Compound	Space group	System	Theory	Remark	Result
rhombohedral Ti$_5$In$_2$N$_3$ (10-11)	R-3m	top layer In, then Ti, Ti, N, N and Ti and, on the other side, top layer Ti, then N, In, Ti and Ti	r2SCAN	-	mean specific surface energy 1.69 J/m2; mean tensile surface stress τ (in-plane average) 2.5 N/m
monoclinic AlGa$_3$N$_4$	Pm	nitrogen on the aluminum site	r²SCAN with HSE06 band edges	-	(-/2-) level relative to the valence band maximum 3.49 eV; (-/2-) level's depth below the conduction band minimum 0.23 eV
3R-NbS$_2$	R3m	-	r²SCAN+rVV10	-	magnetization M 0.00 Bohr magnetons per atom
orthorhombic BeNaB$_3$O$_6$ (0 1 0)	Pna2$_1$	top layer O, then Be, from the bulk band edges	HSE06	-	IP 8.49 eV
A-type La$_2$O$_3$	-	vacancy–strontium defect pair ($\mathrm{V_{O}}$–$\mathrm{Sr_{La}}$)	HSE06	-	net spin magnetic moment m$_s$ at defect charge +1 0 μ_B; net spin magnetic moment m$_s$ at defect charge 0 1 μ_B; net spin magnetic moment m$_s$ at defect charge -1 0 μ_B; net spin magnetic moment m$_s$ at defect charge -3 2 μ_B
barylite-1O (Be$_2$BaSi$_2$O$_7$)	-	beryllium on the silicon site	r²SCAN with HSE06 band edges	further charges may be stable	zero-phonon line (ZPL) for electron capture at q = -1 4.71 eV; relaxation energy for electron capture in charge state -1 1.59 eV; average phonon energy for electron capture in charge state -1 81 meV; lower limit on the Huang–Rhys factor for electron capture by a center of charge -1 19.7; classical CC-diagram barrier to nonradiative electron trapping by a defect of charge -1 1.53 eV; luminescence band maximum for radiative capture of an electron by the defect with charge -1 3.12 eV
tetragonal GaZn$_2$CuTe$_4$	I-42m	(Cu_Zn + Zn_Cu) defect complex, charge: 0	r²SCAN+rVV10	-	antisite pair formation energy (nearby sites) 0.20 eV
orthorhombic Ga$_2$Sr$_2$O$_5$ (0 1 0)	Pbca	top layer Sr, then a half layer of Sr and O	r2SCAN	-	outward relaxation of surface Sr atoms relative to the slab center -0.28 Å
SrNiRhSn2	P4/nmm	neutral Sn vacancy, site 2b at 0.75 0.25 0.5, Sn-rich	r2SCAN	-	defect formation energy 2.08 eV
monoclinic ZrHfO$_4$	Pc	vacancy–tungsten defect pair ($\mathrm{V_{Hf}}$–$\mathrm{W_{Hf}}$), an ordered alloy	HSE06	the host may rearrange around W_Hf–v_Hf(+1); W_Hf–v_Hf can rearrange into a lower defect; v_Hf(0) can rearrange into a lower defect; the host may rearrange around v_Hf(0); v_Hf can rearrange into a lower defect; a level of W_Hf–v_Hf may be missing	E$_{bind}$ (Fermi level at the host's own trapped hole's level, energy released on pairing) -0.34 eV
monoclinic Na$_2$CO$_3$ (0 0 1)	C2/m	top layer a half layer of Na, then 2 O, from the bulk band edges	r2SCAN	-	IP 4.00 eV
monoclinic SbAs$_3$Se$_6$	P2$_1$/m	selenium on the arsenic site, site 2e at 0.36 0.25 0.95, in the growth that favours it most	r²SCAN+rVV10 with HSE06 band edges	further charges may be stable	defect formation energy at the valence band maximum (q = +1) 0.33 eV; defect formation energy at the valence band maximum (q = 0) 1.08 eV; defect formation energy at the valence band maximum (q = -1) 1.80 eV
La3CuGeSe7	P63	Se vacancy, site 6c at 0.1 0.58 0.26	HSE06	further charges may be stable	(2+/0) level relative to the valence band maximum 0.61 eV; (2+/0) level's depth below the conduction band minimum 1.54 eV
hexagonal Zn$_3$YN$_3$	P6$_3$/mmc	hydrogen interstitial	HSE06	-	(+/0) level relative to the valence band maximum 1.84 eV; (+/0) level's depth below the conduction band minimum 0.00 eV
Mg2ZnMoN4	I-42m	(112) surface, ending in N over Mg2ZnMo, from the bulk band edges	HSE06	-	electron affinity χ 4.43 eV
orthorhombic Sn$_2$Y (0 2 1)	Cmcm	top layer Sn, then Sn and Y	r2SCAN	-	mean in-plane tensile surface stress 1.0 N/m
trigonal RuBiCaO$_6$ (2-1-12)	P-31c	top layer O, then a half layer of CaO$_2$ and O	r2SCAN	-	mean in-plane tensile surface stress 0.4 N/m
Fe2VSi	Fm-3m	(110) surface, ending in Fe2VSi over Fe2VSi	r2SCAN	-	outward relaxation of surface Fe atoms relative to the slab center 0.03 Å; outward relaxation of surface Si atoms relative to the slab center 0.00 Å; outward relaxation of surface V atoms relative to the slab center -0.06 Å
monoclinic Sr$_2$CoB$_2$O$_6$ (2 0 -1)	C2/m	top layer O, then B	r²SCAN+U	-	sphere-integrated magnetisation of the outermost cobalt atoms 2.58 μ_B
Pr11Ni4In9	Cmmm	(110) surface, ending in PrIn over PrIn and In	r2SCAN	-	work function Φ 3.27 eV
Lu2Ti4O11	C2/c	interstitial Lu	r²SCAN with HSE06 band edges	further charges may be stable	number of unpaired electrons in the +3 charge state 0.00; number of unpaired electrons in the +2 charge state 1
galena (PbS)	Fm-3m	interstitial Ta, in the growth that favours it most	r²SCAN+rVV10 with HSE06 band edges	further charges may be stable	defect formation energy at the valence band maximum (q = +5) 0.58 eV; defect formation energy at the valence band maximum (q = +4) 1.36 eV; defect formation energy at the valence band maximum (q = +3) 2.15 eV; defect formation energy at the valence band maximum (q = +2) 2.95 eV; defect formation energy at the valence band maximum (q = +1) 3.75 eV; defect formation energy at the valence band maximum (q = 0) 4.55 eV
MgIn2SnAs4	I-42m	As vacancy, in the growth that favours it most	r²SCAN+rVV10 with HSE06 band edges	further charges may be stable	defect formation energy at the valence band maximum (q = +3) 1.93 eV; defect formation energy at the valence band maximum (q = +2) 1.74 eV; defect formation energy at the valence band maximum (q = +1) 1.50 eV; defect formation energy at the valence band maximum (q = 0) 2.28 eV; defect formation energy at the valence band maximum (q = -1) 2.96 eV; defect formation energy at the valence band maximum (q = -2) 4.47 eV
orthorhombic Cd$_2$HgTe$_3$	Cmc2$_1$	cadmium-site vacancy, in the growth that favours it most	r²SCAN+rVV10 with HSE06 band edges	further charges may be stable	formation energy with the Fermi level at midgap 1.01 eV
monoclinic ZrO2	P21/c	Al on Zr's site	r²SCAN with HSE06 band edges	-	(+/-) level relative to the valence band maximum 1.14 eV; (+/-) level's depth below the conduction band minimum 4.07 eV
tetragonal TaSiAs (1 0 0)	P4/nmm	top layer TaSiAs, then TaSiAs	r2SCAN	-	surface energy γ 2.02 J/m2
B0.929Sb0.071N	P21/m	random alloy	r²SCAN+rVV10	The cell didn't keep the structure that is given, since its atoms moved up to 1.6 Å from their sites, the atoms of one kind of site moved 0.34 Å together and it was strained by 21%, so its values are those of a distorted form	alloy mixing energy E$_{mix}$ 26.4 meV atom⁻¹; regular-solution coefficient of the mixing energy 0.797 eV per shared site; density 2.46 g cm⁻³; unit-cell volume increase over the Vegard value 24.4 %
tetragonal Au$_2$BaO$_4$	I4$_1$/a	substitutional fluorine on the oxygen site, in equilibrium with the phases into which the crystal would decompose	r²SCAN with HSE06 band edges	further charges may be stable	defect formation energy at the valence band maximum (q = +1) 0.67 eV; defect formation energy at the valence band maximum (q = 0) 2.43 eV; defect formation energy at the valence band maximum (q = -1) 4.94 eV
tetragonal SnIn$_2$ZnSb$_4$ (0 0 1)	I-42m	top layer a half layer of Sb, then 2 In, from the bulk band edges	HSE06	-	IP 4.72 eV
o-HfO$_2$	Pca2$_1$	silicon–magnesium defect pair ($\mathrm{Si_{Hf}}$–$\mathrm{Mg_{Hf}}$)	HSE06	some electrons of Mg_Hf–Si_Hf(-4) may be the host's own; Mg_Hf–Si_Hf(-4) may not be converged	net spin magnetic moment m$_s$ at defect charge -4 0 μ_B
monoclinic Y$_7$LaO$_{12}$ (0 1 1)	C2/c	top layer 3 O, then 6 O	r2SCAN	-	calculated band gap at the surface 3.54 eV
Sr$_{1.5}$Ca$_{0.5}$SiO$_4$	P2$_1$/c	random-alloy phase	HSE06	-	calculated band gap with SOC 6.36 eV; calculated minimum direct band gap 6.36 eV; calculated bowing parameter b of the energy gap 0.36 eV